Compound, System, Functional, Remark, Gas-phase electronic part of the Gibbs energy barrier at 25 °C [kJ/mol], Continuum solvation part of the Gibbs energy barrier at 25 °C [kJ/mol], Zero-point part of the Gibbs energy barrier at 25 °C [kJ/mol], Thermal enthalpy part of the Gibbs energy barrier at 25 °C [kJ/mol], Entropic (-TΔS) part of the Gibbs energy barrier at 25 °C [kJ/mol]
the aqueous cleavage of the In-N bond of In(NH2)2(NH3)-NHIn(NH2)2(NH3) (a cluster model of InN) by HF with H3O⁺, "3 further explicit waters, etchant at 1 mol/L, its parts already together, a path on which the metal first binds the new group", ωB97M-V/SMD//B3LYP-D4, "this method missed its lab check; the metal has fewer neighbors than in many solids, so may react far more easily than its film; the metal may hold too few waters; ωB97M-V's barriers on metals are below measured ones; forms with a further bridge, which can be much lower, were left out", 107.8, -22.9, -3.6, -2.7, 7.0
Si–O bond cleavage in SiF₃-OSi(OH)₃ (a cluster model of SiO₂) by H₃PO₄ in aqueous solution, "microsolvated with 1 extra H2O, 1 mol·L⁻¹ etchant, associative (via adduct)", ωB97M-V/SMD//B3LYP-D4, this method missed its lab check, -49.7, 29.0, 8.3, -4.1, 62.5
the aqueous cleavage of the Ti-N bond of Ti(OH)3-NHTi(OH)3 (a cluster model of the oxidised surface of a nitride of Ti) by Cl⁻, "3 further explicit waters, etchant at 1 mol/L, a path on which the metal first binds the new group", ωB97M-V/SMD//B3LYP-D4, "this method missed its lab check; the metal has fewer neighbors than in many solids, so may react far more easily than its film; the metal may hold too few waters; ωB97M-V's barriers on metals are below measured ones; forms with a further bridge, which can be much lower, were left out", 50.3, 1.7, -15.0, 2.7, -6.8
"aqueous cleavage of the Si-C bond of SiF3-C≡CH (a cluster model of a low-k film, as made or after a plasma) by OH⁻", "associative pathway, 3 additional explicit waters, etchant concentration 1 mol/L", ωB97M-V/SMD//B3LYP-D4, this method missed its lab check, 56.1, 32.5, -6.0, -1.8, 3.3
Si–O bond-breaking reaction of the HF₂⁻ anion with the hafnium silicate cluster Si(OH)₃-OHf(OH)₃ in water, "associative pathway, 3 additional explicit waters, etchant concentration 1 mol/L", ωB97M-V/SMD//B3LYP-D4, "this method missed its lab check; the metal has fewer neighbors than in many solids, so may react far more easily than its film; the metal may hold too few waters; forms with a further bridge, which can be much lower, were left out", 85.1, -27.3, -4.1, -1.3, 3.7
Hf–O bond cleavage of the Hf(OH)₃–OZr(OH)₃ cluster (a doped/mixed HfO₂ model) by HF plus H₃O⁺ in water, "3 extra explicit H2O, [preassociated etchant] = 1 M, via initial coordination of the entering group to the metal", ωB97M-V/SMD//B3LYP-D4, "this method missed its lab check; the metal has fewer neighbors than in many solids, so may react far more easily than its film; the metal may hold too few waters; ωB97M-V's barriers on metals are below measured ones; forms with a further bridge, which can be much lower, were left out", 76.9, -23.9, 0.4, -2.0, 4.3
aqueous oxidation of the Ge-Ge bond of Ge(OGeH3)(GeH3)2-GeH3 (a cluster model of germanium under its native oxide) by peracetic acid, "stepwise oxidative pathway, 1 M etchant, 3 added explicit waters", ωB97M-V/SMD//B3LYP-D4, "this method missed its lab check; probably too high, as this functional overestimates saddles with a long O-O bond; ωB97M-V's barriers for Ge and SiGe are far above those from measured etch rates", 65.8, -21.2, 1.5, 1.9, 55.5
H₃O⁺-assisted Si–N scission of Si(OSiH₃)₂(NH₂)-NHSiH₃ (SiON cluster model) by H₃PO₄ in water, "microsolvated by 3 additional H2O, c(preassociated etchant) = 1 mol/L, associative path", ωB97M-V/SMD//B3LYP-D4, "this method missed its lab check; probably overstates the barrier, as another protonated group would leave first; ωB97M-V's Si-N barriers are far below those from measured etch rates", 55.4, -26.4, -8.1, 1.3, -3.3
aqueous Si-B bond cleavage of SiF₃-BH₃⁻ (boron-doped silicon cluster model) by OH⁻, "associative pathway, 3 additional explicit waters, etchant concentration 1 mol/L", ωB97M-V/SMD//B3LYP-D4, this method missed its lab check; continuum solvation is poor at so high a charge, 321.2, -277.1, 9.4, -6.3, 67.8
Ti–O bond cleavage by H₃PO₄ in the titanium silicate cluster model TiF₃-OSi(OH)₃ in aqueous solution, "1 M etchant, 3 more waters treated explicitly, bond from the metal to the incoming group forms first", ωB97M-V/SMD//B3LYP-D4, "this method missed its lab check; the metal has fewer neighbors than in many solids, so may react far more easily than its film; the metal may hold too few waters; ωB97M-V's barriers on metals are below measured ones; forms with a further bridge, which can be much lower, were left out", 49.4, 0.8, 1.6, -1.2, 3.1
Si–N bond cleavage in the silicon nitride cluster model Si(NHSiH₃)(NH₂)₂-NH₂ by HF with HCl in aqueous solution, "microsolvated by 3 additional H2O, c(preassociated etchant) = 1 mol/L, associative path", ωB97M-V/SMD//B3LYP-D4, this method missed its lab check; ωB97M-V's Si-N barriers are far below those from measured etch rates, 39.2, 4.8, -9.8, 2.5, -6.4
the aqueous cleavage of the Al-P bond of Al(OH)2(H2O)-PH2 (a cluster model of AlP) by HBr, "3 further explicit waters, etchant at 1 mol/L, its parts already together, a path on which the metal first binds the new group", ωB97M-V/SMD//B3LYP-D4, "this method missed its lab check; the metal has fewer neighbors than in many solids, so may react far more easily than its film; the metal may hold too few waters; ωB97M-V's barriers on metals are below measured ones", 27.8, 4.6, 3.5, -3.9, 8.7